- Ag2HfCl6 in P-31m, sheet, 4 layers: HSE06+D3 average nearest-neighbor distance 2.520 angstrom, geometric thickness (center to center of the outermost atoms) 20.93 angstrom, mean interlayer spacing ⟨d⟩ 6.006 angstrom
- MnFe2PdNi2, (110) thin film, thickness ≈ 7 Å, Re substituted for the outermost Mn: PBEsol average nearest-neighbor distance 2.399 angstrom, geometric thickness (center to center of the outermost atoms) 5.795 angstrom, nearest-neighbour distance from a substitution site to the rest of the slab 2.360 angstrom
- ScPd5Ag2, (100) thin film, approximately 8 Å in thickness, {110}-oriented in the parent tetragonal frame, copper in place of the outermost silver: PBEsol average nearest-neighbor distance 2.667 angstrom, geometric thickness (center to center of the outermost atoms) 5.840 angstrom, nearest-neighbour distance from a substitution site to the rest of the slab 2.627 angstrom
- Pb3SSe2 in C2/c, (010) surface, 12.8 Å film: r2SCAN average nearest-neighbor distance 2.819 angstrom, film thickness (nucleus to nucleus) 10.95 angstrom, min. internuclear distance 2.755 angstrom
- (010) ordered NbW0.5Mo1.5 surface in No. 65, 13.5 Å thin film: r2SCAN average nearest-neighbor distance 2.708 angstrom, film thickness (nucleus to nucleus) 11.31 angstrom, min. internuclear distance 2.631 angstrom
- (001) YAgSe2 surface in No. 19, 20.4 Å thin film: HSE06 average nearest-neighbor distance 2.691 angstrom, film thickness (nucleus to nucleus) 20.24 angstrom, min. internuclear distance 2.522 angstrom
- (010) In2Al surface in No. 70, 7.2 Å thin film: r2SCAN average nearest-neighbor distance 2.912 angstrom, film thickness (nucleus to nucleus) 5.592 angstrom, min. internuclear distance 2.744 angstrom
- (100) LuCuAs2 surface in No. 129, 3.8 Å thin film: r2SCAN average nearest-neighbor distance 2.550 angstrom, film thickness (nucleus to nucleus) 3.345 angstrom, min. internuclear distance 2.444 angstrom
- (100) UCoAs2 surface in No. 129, 3.9 Å thin film: PBEsol average nearest-neighbor distance 2.505 angstrom, film thickness (nucleus to nucleus) 3.160 angstrom, min. internuclear distance 2.285 angstrom
- (11-20) Hf4AlC2Te surface in No. 187, 6.7 Å thin film: r2SCAN average nearest-neighbor distance 2.334 angstrom, film thickness (nucleus to nucleus) 6.573 angstrom, min. internuclear distance 2.150 angstrom
- (100) Nb6MoRu surface in No. 139, 9.1 Å thin film: r2SCAN average nearest-neighbor distance 2.703 angstrom, film thickness (nucleus to nucleus) 6.841 angstrom, min. internuclear distance 2.596 angstrom
- (101) NiCu4 surface in No. 139, 7.4 Å thin film: r2SCAN average nearest-neighbor distance 2.444 angstrom, film thickness (nucleus to nucleus) 6.782 angstrom, min. internuclear distance 2.430 angstrom
- VWMoGe6 in Fmm2, (100) surface, 9.3 Å film: r2SCAN average nearest-neighbor distance 2.599 angstrom, film thickness (nucleus to nucleus) 7.214 angstrom, min. internuclear distance 2.549 angstrom
- (10-10) Ca2HfIr3 surface in No. 194, 14.7 Å thin film: r2SCAN average nearest-neighbor distance 2.729 angstrom, film thickness (nucleus to nucleus) 13.57 angstrom, min. internuclear distance 2.558 angstrom
- (10-11) Ir4Ni surface in No. 166, 7.0 Å thin film: r2SCAN average nearest-neighbor distance 2.537 angstrom, film thickness (nucleus to nucleus) 6.032 angstrom, min. internuclear distance 2.499 angstrom
- Fe2Ir in Cmcm, (001) surface, 6.0 Å film: PBEsol (remark: not the ground state; doubtful) average nearest-neighbor distance 2.524 angstrom, film thickness (nucleus to nucleus) 4.234 angstrom, min. internuclear distance 2.501 angstrom